Relaxed structures from a DFT study of interstitial H near the interface of SiO2 on relaxed Si0.25Ge0.75(001)

They can include metastable forms and reference structures, such as a clean host or a free molecule. Learned potentials proposed many of the starting structures, and made any amorphous part.

A periodic cell (Ge70H5O72Si66, charge +1), relaxed in r2SCAN:
213
Lattice="11.2212 0 0 0 11.2212 0 0.0683 0.5976 30.4881" pbc="T T T"
O 10.585 5.572 0.098
O 11.13 0.336 0.33
Ge 1.675 7.432 0.448
O 3.573 11.133 0.422
Ge 6.673 1.182 0.477
O 5.369 9.311 0.454
Si 4.794 4.824 0.685
Si 6.68 6.386 0.693
Si 0.968 1.499 0.787
Si 10.082 10.385 0.795
Si 9.637 4.502 0.869
Si 5.885 8.373 1.694
Si 2.757 0.386 1.792
Ge 2.908 5.825 1.84
Ge 5.672 2.945 1.901
Ge 0.106 8.659 1.921
Ge 8.341 0.195 2.004
Ge 11.051 3.046 2.088
Ge 8.308 5.761 2.296
Ge 4.168 1.616 3.295
Ge 1.46 4.418 3.301
Ge 4.298 7.267 3.262
Ge 7.05 9.826 3.296
Ge 1.585 10.029 3.287
Ge 9.862 7.293 3.375
Ge 9.708 1.603 3.489
Ge 7.01 4.203 3.56
Ge 5.569 11.306 4.644
Ge 0.036 0.141 4.71
Si 2.831 3.016 4.728
Ge 0.036 5.815 4.727
Si 2.916 8.628 4.723
Ge 5.567 5.752 4.767
Si 8.48 8.617 4.796
Si 8.437 2.95 4.957
Ge 6.964 1.503 6.131
Ge 1.441 1.591 6.096
Si 9.853 4.425 6.141
Ge 1.474 7.231 6.101
Ge 7.061 7.178 6.116
Si 4.229 9.979 6.135
Si 9.867 9.982 6.139
Si 4.172 4.37 6.151
Ge 2.855 0.172 7.529
Ge 5.581 2.966 7.531
Ge 0.067 3.058 7.484
Ge 2.822 5.777 7.544
Ge 0.02 8.59 7.544
Ge 5.634 8.596 7.52
Ge 8.399 11.311 7.503
Ge 8.457 5.778 7.553
Ge 9.611 1.808 8.723
Ge 4.217 1.577 9
Ge 1.447 4.371 9.005
Ge 7.031 4.357 8.958
Ge 4.243 7.181 8.958
Ge 9.837 7.188 8.992
Ge 1.521 9.91 8.966
Ge 7.045 9.945 9
H 10.614 0.891 9.657
Si 2.861 2.992 10.385
Si 8.422 3.018 10.398
Ge 11.221 5.742 10.399
Ge 5.612 5.753 10.373
Si 2.897 8.547 10.393
Si 8.439 8.571 10.379
Ge 5.638 11.372 10.4
Ge 0.27 11.138 10.658
Ge 7.084 1.582 11.788
Si 9.839 4.328 11.776
Si 4.224 4.359 11.768
Ge 1.467 7.14 11.76
Ge 7.039 7.17 11.769
Si 4.255 9.948 11.759
Si 9.781 9.897 11.799
Ge 1.537 1.638 11.864
Ge 8.432 5.712 13.146
Ge 11.201 8.502 13.124
Ge 5.67 3.046 13.165
Ge 11.242 3.004 13.235
Ge 2.838 5.701 13.209
Ge 5.602 8.559 13.192
Ge 2.953 11.367 13.191
Ge 8.49 11.367 13.201
Ge 1.405 9.948 14.432
Ge 4.374 1.602 14.605
Ge 9.84 7.054 14.578
Ge 4.152 7.175 14.637
Ge 7.093 9.908 14.586
Ge 9.853 1.591 14.654
Ge 1.462 4.333 14.74
Ge 7.01 4.453 14.689
Si 8.519 8.514 15.935
Si 2.68 8.583 15.924
Si 8.439 3.017 15.996
Ge 0.097 11.335 15.964
Ge 5.776 11.352 16.017
Si 2.899 2.861 16.055
Ge 5.575 5.911 16.146
Ge 11.253 5.796 16.157
Ge 3.785 10.356 17.04
Si 2.056 0.849 17.133
Si 10.32 9.497 17.115
Si 7.231 1.544 17.348
Si 0.851 7.825 17.261
Si 4.278 4.293 17.395
Si 7.068 7.381 17.435
Ge 9.914 4.191 17.512
H 10.931 3.139 17.979
O 8.449 0.892 18.267
O 7.75 6.259 18.383
O 3.306 5.086 18.498
O 6.5 8.544 18.456
H 3.988 10.001 18.508
Si 5.565 2.662 18.556
O 9.899 9.922 18.65
O 1.877 0.792 18.789
O 1.045 7.71 18.905
O 4.379 1.605 18.982
Si 8.893 5.506 19.241
Si 9.022 11.077 19.375
Si 2.939 1.587 19.726
O 0.9 5.227 19.651
O 2.282 3.044 19.825
Si 2.389 4.628 19.761
O 9.958 6.624 19.758
O 6.26 3.173 19.924
Si 0.338 6.714 19.974
Si 6.661 9.16 19.954
O 7.709 10.384 20.028
O 9.985 0.617 20.45
O 8.171 4.842 20.536
O 5.215 9.691 20.487
Si 6.722 4.272 20.999
O 5.588 5.425 21.024
O 7.159 8.007 20.995
O 3.192 1.006 21.192
O 2.994 5.114 21.164
O 3.97 7.508 21.251
O 0.678 7.173 21.476
Si 4.233 5.977 21.699
Si 4.421 8.987 21.726
Si 10.562 11.464 21.932
O 10.046 9.95 22.142
O 3.129 9.826 22.186
O 0.951 11.448 22.178
O 6.85 3.508 22.4
Si 2.558 11.339 22.376
Si 6.941 7.985 22.607
O 5.537 8.771 22.909
O 9.903 1.243 23.009
O 6.905 6.467 23.148
Si 0.516 6.917 23.062
O 4.239 5.835 23.308
O 11.032 5.497 23.366
O 8.149 8.676 23.38
Si 9.668 9.151 23.484
O 10.763 8.012 23.717
O 3.098 0.636 23.809
O 1.946 7.008 23.79
Si 6.571 3.055 23.92
O 5.183 2.249 24.061
O 7.714 1.999 24.348
Si 9.327 1.963 24.335
O 9.836 3.472 24.319
Si 3.219 6.307 24.479
Si 10.142 5.003 24.623
Si 7.187 5.928 24.657
O 6.587 4.424 24.81
O 8.789 5.863 24.831
O 9.682 10.103 24.752
Si 4.08 1.384 24.863
O 2.797 5.007 25.325
O 3.937 7.387 25.437
O 9.828 1.244 25.699
O 3.173 2.428 25.691
O 6.535 6.998 25.699
O 4.768 11.585 25.935
O 10.988 5.133 25.988
Si 10.237 10.929 25.981
O 0.629 10.795 26.104
Si 3.214 3.874 26.386
Si 5.197 7.596 26.43
O 5.228 9.161 26.862
O 4.657 4.186 27.044
Si 4.517 10.588 27.2
O 9.586 10.306 27.329
O 2.911 10.438 27.372
Si 1.431 11.036 27.496
O 2.186 3.861 27.609
Si 10.736 5.081 27.573
O 1.335 1.385 27.822
O 5.013 6.711 27.777
O 9.232 5.592 27.922
O 10.943 3.566 28.152
Si 5.238 5.158 28.188
O 6.801 4.755 28.317
O 0.581 6.105 28.254
Si 1.182 2.881 28.38
O 5.05 11.175 28.637
Si 10.296 9.76 28.672
O 0.637 10.231 28.662
O 10.33 8.162 28.862
Si 8.073 5.437 29.032
Si 0.175 7.089 29.477
O 4.517 4.957 29.626
H 7.436 2.334 29.73
O 7.537 6.838 29.706
O 1.573 2.867 29.945
O 9.485 10.401 29.912
O 8.672 4.487 30.226
Si 5.099 11.348 30.267
H 2.756 9.052 30.423

A periodic cell (Ge70H5O72Si66, charge +1), relaxed in r2SCAN:
213
Lattice="11.2212 0 0 0 11.2212 0 0.0683 0.5976 30.4881" pbc="T T T"
O 10.604 5.561 0.103
O 11.16 0.317 0.352
Ge 1.695 7.417 0.45
O 3.606 11.157 0.402
Ge 6.702 1.177 0.481
O 5.379 9.311 0.456
Si 4.81 4.815 0.694
Si 6.694 6.381 0.7
Si 0.987 1.494 0.799
Si 10.104 10.37 0.807
Si 9.655 4.49 0.869
Si 5.894 8.369 1.694
Si 2.797 0.388 1.78
Ge 2.923 5.813 1.849
Ge 5.695 2.935 1.91
Ge 0.126 8.637 1.927
Ge 8.365 0.187 2.01
Ge 11.064 3.037 2.101
Ge 8.321 5.739 2.299
Ge 1.648 10.007 3.248
Ge 4.194 1.609 3.312
Ge 1.476 4.405 3.314
Ge 4.321 7.252 3.266
Ge 7.06 9.828 3.295
Ge 9.89 7.252 3.381
Ge 9.725 1.587 3.503
Ge 7.036 4.182 3.576
Ge 0.136 0.153 4.654
Si 2.847 3.012 4.744
Si 2.942 8.614 4.725
Ge 5.59 11.296 4.675
Ge 5.588 5.739 4.775
Ge 0.05 5.781 4.763
Si 8.465 8.572 4.773
Si 8.467 2.938 4.986
Si 10.077 9.801 5.947
Ge 1.462 1.597 6.13
Ge 1.504 7.209 6.108
Ge 7.071 7.157 6.144
Si 4.234 9.975 6.149
Ge 6.938 1.555 6.163
Si 4.175 4.386 6.165
Si 9.873 4.392 6.197
H 9.309 10.871 6.809
Ge 2.863 0.164 7.545
Ge 5.624 8.583 7.524
Ge 0.044 2.997 7.555
Ge 5.563 3.008 7.57
Ge 2.83 5.776 7.567
Ge 8.469 5.766 7.58
Ge 0.081 8.561 7.577
Ge 8.199 0.386 7.867
Ge 4.204 1.59 9.02
Ge 1.444 4.367 9.012
Ge 7.052 4.355 8.998
Ge 4.222 7.202 8.986
Ge 9.832 7.198 9.009
Ge 1.466 9.996 9.004
Ge 9.886 1.659 9.074
Ge 6.994 9.898 9.062
Si 2.845 3.005 10.411
Si 8.463 3.021 10.434
Ge 5.611 5.768 10.392
Ge 11.222 5.751 10.414
Si 2.857 8.597 10.4
Si 8.452 8.585 10.42
Ge 0.034 11.376 10.441
Ge 5.617 11.399 10.444
Ge 1.468 1.626 11.817
Ge 7.087 1.615 11.816
Si 4.215 4.377 11.78
Si 9.828 4.365 11.816
Ge 1.456 7.167 11.769
Ge 7.03 7.189 11.789
Si 4.223 9.969 11.784
Si 9.808 9.973 11.763
Ge 11.185 8.55 13.102
Ge 11.244 3.022 13.237
Ge 5.655 3.069 13.18
Ge 2.828 5.725 13.217
Ge 8.422 5.745 13.175
Ge 5.589 8.584 13.205
Ge 2.903 11.401 13.176
Ge 8.487 11.379 13.205
Ge 1.387 9.969 14.435
Ge 4.342 1.619 14.597
Ge 9.839 7.104 14.575
Ge 4.142 7.194 14.648
Ge 7.085 9.932 14.594
Ge 9.845 1.615 14.654
Ge 1.453 4.354 14.746
Ge 6.999 4.474 14.703
Si 8.51 8.542 15.945
Si 2.666 8.606 15.926
Si 8.431 3.035 16.002
Ge 0.082 11.357 15.97
Ge 5.759 11.378 16.012
Si 2.888 2.884 16.063
Ge 11.243 5.826 16.152
Ge 5.565 5.932 16.16
Ge 3.773 10.378 17.041
Si 2.044 0.869 17.137
Si 10.311 9.52 17.124
Si 0.841 7.846 17.266
Si 7.221 1.561 17.35
Si 4.272 4.308 17.404
Si 7.062 7.401 17.442
Ge 9.908 4.218 17.508
H 10.931 3.17 17.972
O 8.436 0.905 18.272
O 7.747 6.283 18.394
O 3.304 5.096 18.514
O 6.493 8.564 18.465
H 3.978 10.02 18.509
Si 5.558 2.676 18.561
O 9.892 9.939 18.662
O 1.866 0.81 18.793
O 1.039 7.723 18.91
O 4.37 1.619 18.983
Si 8.89 5.523 19.245
Si 9.013 11.093 19.383
Si 2.933 1.598 19.731
O 0.898 5.239 19.661
O 2.278 3.054 19.846
Si 2.385 4.637 19.774
O 9.955 6.636 19.773
O 6.251 3.178 19.934
Si 0.336 6.727 19.98
Si 6.655 9.176 19.964
O 7.702 10.402 20.042
O 9.977 0.631 20.46
O 8.167 4.85 20.536
O 5.21 9.703 20.501
Si 6.722 4.278 21.004
O 5.588 5.431 21.037
O 7.157 8.022 21.003
O 3.193 1.005 21.192
O 2.99 5.125 21.178
O 3.972 7.515 21.265
O 0.684 7.184 21.482
Si 4.232 5.984 21.71
Si 4.419 8.995 21.739
Si 10.561 11.472 21.936
O 10.05 9.956 22.146
O 3.125 9.831 22.202
O 0.949 11.458 22.182
O 6.861 3.515 22.405
Si 2.557 11.346 22.378
Si 6.942 7.997 22.615
O 5.537 8.78 22.922
O 9.902 1.244 23.02
Si 0.519 6.921 23.065
O 6.91 6.477 23.153
O 4.242 5.841 23.32
O 11.036 5.499 23.365
O 8.149 8.688 23.389
Si 9.672 9.156 23.488
O 10.761 8.012 23.721
O 3.097 0.649 23.811
O 1.946 7.01 23.802
Si 6.576 3.061 23.924
O 5.187 2.257 24.063
Si 9.33 1.965 24.345
O 9.845 3.473 24.33
O 7.717 2.006 24.36
Si 3.22 6.308 24.489
Si 10.148 5.006 24.623
Si 7.192 5.932 24.659
O 6.59 4.43 24.813
O 8.794 5.865 24.834
O 9.697 10.104 24.759
Si 4.085 1.389 24.864
O 2.799 5.006 25.334
O 3.939 7.383 25.453
O 9.832 1.245 25.709
O 3.183 2.428 25.703
O 6.542 6.999 25.706
O 4.777 11.584 25.929
O 10.997 5.14 25.987
Si 10.248 10.932 25.988
O 0.642 10.803 26.112
Si 3.223 3.876 26.394
Si 5.205 7.595 26.436
O 5.239 9.161 26.863
O 4.667 4.192 27.048
Si 4.532 10.59 27.196
O 9.601 10.303 27.337
O 2.928 10.446 27.383
Si 1.444 11.037 27.503
O 2.201 3.86 27.623
Si 10.748 5.082 27.57
O 1.345 1.384 27.84
O 5.029 6.715 27.789
O 9.245 5.594 27.924
O 10.953 3.567 28.15
Si 5.252 5.159 28.193
O 6.814 4.752 28.322
O 0.594 6.103 28.255
Si 1.191 2.883 28.388
O 5.081 11.175 28.63
Si 10.313 9.756 28.678
O 0.654 10.224 28.666
O 10.344 8.158 28.873
Si 8.087 5.432 29.034
Si 0.19 7.082 29.481
O 4.534 4.952 29.634
H 7.475 2.333 29.741
O 7.554 6.832 29.716
O 9.504 10.398 29.92
O 1.571 2.873 29.956
O 8.689 4.479 30.225
Si 5.13 11.349 30.257
H 2.773 9.042 30.431

A periodic cell (Ge70H5O72Si66, charge +1), relaxed in r2SCAN:
213
Lattice="11.2212 0 0 0 11.2212 0 0.0683 0.5976 30.4881" pbc="T T T"
O 10.596 5.56 0.102
O 11.15 0.321 0.357
O 3.602 11.166 0.395
Ge 6.698 1.173 0.483
Ge 1.688 7.415 0.451
O 5.362 9.308 0.456
Si 4.802 4.812 0.696
Si 6.683 6.379 0.701
Si 0.98 1.496 0.801
Si 10.098 10.37 0.809
Si 9.647 4.487 0.865
Si 5.878 8.368 1.696
Si 2.794 0.389 1.777
Ge 5.688 2.932 1.911
Ge 2.913 5.81 1.852
Ge 0.119 8.637 1.928
Ge 8.358 0.182 2.015
Ge 11.057 3.041 2.103
Ge 8.311 5.733 2.296
Ge 1.648 10.007 3.244
Ge 4.186 1.608 3.314
Ge 1.467 4.409 3.322
Ge 4.307 7.25 3.272
Ge 7.043 9.827 3.294
Ge 9.882 7.243 3.375
Ge 9.715 1.591 3.502
Ge 7.026 4.18 3.578
Ge 0.153 0.181 4.639
Si 2.842 3.014 4.747
Si 2.928 8.613 4.736
Ge 5.581 11.298 4.679
Ge 5.575 5.735 4.777
Ge 0.042 5.785 4.773
Si 8.433 8.542 4.756
Si 8.457 2.938 4.989
Ge 10.11 9.751 5.946
Ge 1.462 1.603 6.138
Ge 7.055 7.146 6.15
Ge 1.487 7.216 6.135
Ge 6.933 1.552 6.168
Si 4.167 4.383 6.169
Si 9.865 4.39 6.2
Si 4.227 9.973 6.151
H 9.312 10.854 6.881
Ge 2.852 0.155 7.55
Ge 5.618 8.584 7.529
Ge 0.035 2.996 7.56
Ge 5.556 3.004 7.57
Ge 2.825 5.773 7.574
Ge 8.469 5.768 7.585
Si 0.105 8.53 7.603
Ge 8.201 0.381 7.865
Ge 4.196 1.586 9.023
Ge 1.438 4.365 9.017
Ge 7.048 4.356 9.001
Ge 4.217 7.202 8.991
Ge 9.851 7.213 8.994
Ge 1.442 9.969 8.99
Ge 9.874 1.662 9.08
Ge 6.987 9.904 9.066
Si 2.839 3.001 10.413
Si 8.457 3.023 10.44
Ge 5.605 5.766 10.394
Ge 11.215 5.752 10.414
Si 2.847 8.595 10.401
Si 8.452 8.586 10.412
Ge 0.024 11.369 10.433
Ge 5.608 11.394 10.448
Ge 1.46 1.618 11.812
Ge 7.079 1.613 11.816
Si 4.208 4.375 11.781
Si 9.82 4.367 11.818
Ge 1.45 7.164 11.772
Ge 7.031 7.188 11.784
Si 4.214 9.967 11.786
Si 9.801 9.971 11.763
Ge 11.177 8.549 13.103
Ge 11.238 3.018 13.233
Ge 5.648 3.066 13.181
Ge 2.822 5.722 13.218
Ge 8.415 5.746 13.177
Ge 5.584 8.581 13.2
Ge 2.894 11.398 13.178
Ge 8.48 11.377 13.205
Ge 1.379 9.966 14.437
Ge 4.334 1.617 14.598
Ge 9.832 7.104 14.577
Ge 4.138 7.193 14.647
Ge 7.078 9.93 14.593
Ge 9.838 1.613 14.654
Ge 1.445 4.349 14.744
Ge 6.992 4.472 14.704
Si 8.502 8.54 15.946
Si 2.661 8.604 15.925
Si 8.424 3.033 16.002
Ge 0.075 11.355 15.971
Ge 5.751 11.376 16.011
Si 2.88 2.881 16.064
Ge 11.236 5.823 16.151
Ge 5.558 5.929 16.16
Ge 3.767 10.376 17.041
Si 2.037 0.866 17.138
Si 10.304 9.518 17.125
Si 7.214 1.558 17.35
Si 0.834 7.843 17.266
Si 4.264 4.306 17.404
Si 7.054 7.399 17.443
Ge 9.901 4.215 17.508
H 10.924 3.167 17.973
O 8.428 0.902 18.273
O 7.738 6.28 18.394
O 3.295 5.093 18.514
O 6.484 8.56 18.466
H 3.972 10.018 18.508
Si 5.55 2.673 18.561
O 9.885 9.937 18.663
O 1.859 0.806 18.794
O 1.032 7.72 18.91
O 4.362 1.617 18.985
Si 8.882 5.521 19.245
Si 9.004 11.09 19.384
Si 2.924 1.595 19.732
O 0.889 5.236 19.66
O 2.268 3.051 19.846
Si 2.377 4.634 19.774
O 9.947 6.635 19.773
O 6.244 3.176 19.933
Si 0.328 6.724 19.98
Si 6.646 9.173 19.964
O 7.694 10.398 20.042
O 9.967 0.628 20.462
O 8.159 4.848 20.536
O 5.201 9.701 20.501
Si 6.714 4.276 21.003
O 5.579 5.428 21.036
O 7.147 8.02 21.005
O 3.181 1.003 21.194
O 2.981 5.121 21.178
O 3.962 7.512 21.262
O 0.675 7.18 21.482
Si 4.223 5.981 21.708
Si 4.409 8.992 21.737
Si 10.55 11.468 21.938
O 10.039 9.951 22.148
O 3.114 9.827 22.2
O 0.938 11.454 22.185
O 6.851 3.512 22.405
Si 2.546 11.342 22.379
Si 6.931 7.995 22.616
O 5.525 8.776 22.922
O 9.89 1.239 23.022
Si 0.507 6.915 23.065
O 6.9 6.475 23.154
O 4.232 5.84 23.318
O 11.022 5.493 23.363
O 8.137 8.687 23.391
Si 9.66 9.151 23.489
O 10.748 8.005 23.72
O 3.087 0.643 23.812
O 1.933 7.002 23.804
Si 6.565 3.058 23.923
O 5.175 2.254 24.06
Si 9.318 1.961 24.346
O 9.834 3.468 24.333
O 7.705 2.003 24.361
Si 3.209 6.303 24.488
Si 10.136 5.003 24.623
Si 7.18 5.929 24.659
O 6.576 4.427 24.813
O 8.782 5.859 24.834
O 9.688 10.098 24.762
Si 4.076 1.384 24.863
O 2.793 4.998 25.331
O 3.926 7.379 25.453
O 9.819 1.24 25.711
O 3.175 2.421 25.707
O 6.529 6.994 25.707
O 4.771 11.579 25.926
O 10.987 5.139 25.986
Si 10.238 10.928 25.989
O 0.632 10.801 26.113
Si 3.214 3.87 26.395
Si 5.192 7.591 26.436
O 5.226 9.157 26.864
O 4.657 4.185 27.051
Si 4.524 10.588 27.195
O 9.592 10.301 27.34
O 2.919 10.45 27.384
Si 1.435 11.038 27.504
O 2.19 3.859 27.621
Si 10.737 5.084 27.569
O 1.329 1.385 27.84
O 5.014 6.71 27.789
O 9.235 5.597 27.923
O 10.942 3.57 28.151
Si 5.24 5.155 28.194
O 6.804 4.752 28.321
O 0.585 6.105 28.253
Si 1.179 2.884 28.389
O 5.077 11.173 28.627
Si 10.305 9.756 28.68
O 0.646 10.224 28.668
O 10.335 8.159 28.877
Si 8.077 5.434 29.033
Si 0.182 7.081 29.481
O 4.525 4.949 29.636
H 7.473 2.33 29.745
O 7.542 6.831 29.716
O 9.497 10.4 29.923
O 1.561 2.874 29.956
O 8.681 4.478 30.22
Si 5.124 11.348 30.254
H 2.766 9.04 30.433

A periodic cell (Ge70H5O72Si66, net moment 1 μB), relaxed in r2SCAN:
213
Lattice="11.2212 0 0 0 11.2212 0 0.0683 0.5976 30.4881" pbc="T T T"
O 10.617 5.55 0.083
O 11.154 0.364 0.326
O 3.595 11.15 0.416
Ge 6.715 1.182 0.469
Ge 1.7 7.437 0.452
O 5.386 9.32 0.458
Si 4.815 4.833 0.696
Si 6.695 6.399 0.707
Si 0.996 1.517 0.808
Si 10.109 10.411 0.798
Si 9.655 4.508 0.878
Si 5.9 8.386 1.708
Si 2.794 0.402 1.801
Ge 5.726 2.955 1.883
Ge 2.927 5.83 1.85
Ge 0.133 8.685 1.908
Ge 8.365 0.196 2.021
Ge 11.067 3.056 2.106
Ge 8.336 5.784 2.301
Ge 4.236 1.628 3.284
Ge 1.479 4.429 3.315
Ge 4.315 7.275 3.273
Ge 7.065 9.834 3.315
Ge 1.605 10.046 3.291
Ge 9.887 7.332 3.365
Ge 9.727 1.607 3.506
Ge 7.045 4.211 3.564
Ge 0.049 0.143 4.73
Ge 5.61 0.103 4.678
Si 2.892 3.027 4.7
Ge 0.051 5.85 4.717
Si 2.93 8.641 4.729
Ge 5.592 5.753 4.773
Si 8.499 8.629 4.81
Si 8.46 2.953 4.976
Ge 1.528 1.592 6.041
Si 9.877 4.464 6.113
Ge 1.49 7.245 6.112
Ge 7.081 7.173 6.133
Si 4.245 9.983 6.148
Ge 7.014 1.507 6.189
Si 4.199 4.376 6.162
Si 9.872 9.99 6.17
Ge 0.306 3.254 7.268
Ge 2.853 0.16 7.544
Ge 2.856 5.805 7.55
Ge 5.632 8.584 7.525
Ge 5.594 2.964 7.551
Ge 8.472 5.763 7.573
Ge 0.034 8.595 7.558
Ge 8.419 11.295 7.575
H 10.57 2.267 8.253
Ge 4.209 1.576 9.011
Ge 7.058 4.326 8.983
Ge 1.495 4.415 9.009
Ge 4.237 7.205 8.983
Ge 9.834 7.194 9.005
Ge 7.027 9.921 9.004
Ge 1.453 9.971 8.999
Ge 9.615 1.333 9.262
Si 2.838 2.982 10.398
Ge 5.609 5.74 10.379
Ge 11.202 5.725 10.403
Si 2.85 8.576 10.395
Si 8.427 8.571 10.4
Ge 5.624 11.363 10.411
Si 8.399 2.956 10.458
Ge 0.033 11.293 10.501
Ge 1.455 1.606 11.81
Ge 7.026 1.583 11.843
Si 9.81 4.312 11.79
Si 4.199 4.356 11.775
Ge 1.437 7.141 11.765
Ge 7.023 7.166 11.777
Si 9.789 9.909 11.79
Si 4.222 9.953 11.766
Ge 11.159 8.491 13.128
Ge 5.606 3.042 13.203
Ge 11.227 2.993 13.231
Ge 2.812 5.703 13.209
Ge 8.407 5.705 13.157
Ge 5.576 8.559 13.193
Ge 8.465 11.349 13.2
Ge 2.89 11.373 13.167
Ge 1.37 9.938 14.426
Ge 4.304 1.59 14.615
Ge 9.825 1.585 14.649
Ge 9.813 7.047 14.591
Ge 4.126 7.174 14.64
Ge 7.066 9.904 14.595
Ge 1.434 4.326 14.739
Ge 6.977 4.448 14.699
Si 8.489 8.508 15.944
Si 2.649 8.581 15.922
Si 8.411 3.009 15.996
Ge 0.066 11.328 15.964
Ge 5.736 11.348 16.016
Si 2.854 2.854 16.073
Ge 11.228 5.786 16.16
Ge 5.548 5.91 16.154
Si 2.018 0.841 17.148
Si 10.294 9.49 17.116
Ge 3.749 10.351 17.05
Si 7.202 1.536 17.345
Si 0.823 7.817 17.26
Si 4.251 4.285 17.393
Si 7.04 7.382 17.442
Ge 9.888 4.182 17.509
H 10.891 3.13 18.007
O 8.419 0.887 18.275
O 7.723 6.268 18.404
O 3.293 5.072 18.519
O 6.475 8.546 18.473
H 3.948 9.99 18.519
Si 5.54 2.657 18.551
O 9.878 9.917 18.658
O 1.846 0.79 18.81
O 1.025 7.699 18.909
O 4.355 1.6 18.988
Si 8.873 5.499 19.236
Si 9.003 11.074 19.376
Si 2.92 1.58 19.735
O 0.884 5.215 19.668
Si 2.375 4.619 19.777
O 9.94 6.611 19.773
O 2.267 3.036 19.865
O 6.222 3.172 19.928
Si 0.32 6.704 19.976
Si 6.645 9.163 19.964
O 7.696 10.385 20.047
O 9.969 0.612 20.456
O 8.153 4.83 20.534
O 5.204 9.697 20.511
Si 6.704 4.269 20.994
O 5.577 5.43 21.035
O 7.145 8.012 21.009
O 3.184 0.991 21.2
O 2.978 5.117 21.18
O 3.956 7.511 21.262
O 0.665 7.162 21.48
Si 4.22 5.98 21.704
Si 4.409 8.987 21.743
Si 10.549 11.458 21.933
O 10.044 9.94 22.146
O 3.117 9.822 22.215
O 0.937 11.448 22.189
O 6.838 3.508 22.399
Si 2.546 11.338 22.387
Si 6.932 7.989 22.618
O 5.524 8.765 22.929
O 9.884 1.23 23.015
Si 0.505 6.904 23.063
O 6.909 6.469 23.155
O 4.234 5.842 23.316
O 11.027 5.481 23.374
O 8.135 8.689 23.395
Si 9.662 9.145 23.488
O 10.742 7.991 23.718
O 3.081 0.645 23.821
O 1.932 7.001 23.799
Si 6.559 3.057 23.917
O 5.168 2.255 24.057
O 7.696 1.995 24.349
Si 9.309 1.954 24.337
O 9.821 3.462 24.322
Si 3.211 6.308 24.485
Si 10.135 4.991 24.631
Si 7.182 5.926 24.662
O 6.578 4.423 24.81
O 8.783 5.855 24.842
O 9.703 10.095 24.756
Si 4.073 1.388 24.869
O 2.798 5.005 25.33
O 3.926 7.389 25.445
O 9.804 1.236 25.704
O 3.178 2.431 25.71
O 6.527 6.998 25.7
O 4.776 11.589 25.931
O 10.983 5.114 25.994
Si 10.24 10.929 25.988
O 0.634 10.825 26.11
Si 3.221 3.881 26.4
Si 5.191 7.6 26.433
O 5.225 9.167 26.857
O 4.665 4.197 27.05
Si 4.524 10.598 27.204
O 9.596 10.293 27.331
O 2.917 10.463 27.372
Si 1.436 11.056 27.505
O 2.194 3.874 27.622
Si 10.742 5.094 27.583
O 1.336 1.403 27.841
O 5.013 6.721 27.782
O 9.237 5.603 27.927
O 10.956 3.587 28.18
Si 5.246 5.168 28.199
O 0.587 6.137 28.233
O 6.811 4.77 28.321
Si 1.195 2.899 28.406
O 5.067 11.178 28.636
Si 10.306 9.768 28.686
O 0.648 10.235 28.66
O 10.336 8.174 28.894
Si 8.081 5.449 29.045
Si 0.196 7.097 29.484
O 4.526 4.969 29.633
H 7.492 2.3 29.712
O 7.547 6.852 29.711
O 9.501 10.439 29.91
O 1.602 2.889 29.962
O 8.681 4.499 30.235
Si 5.123 11.359 30.271
H 2.778 9.047 30.404
